Crystal, Symmetry, Functional, Real part of the dielectric constant at a wavelength of 633 nm, Dielectric loss factor ε″ at 633 nm wavelength
Zr2RhAl3, P63/mmc, r2SCAN, 1.4, 20
Ba2RuRhSi2, P-4m2, r2SCAN+rVV10, 1.0, 7.5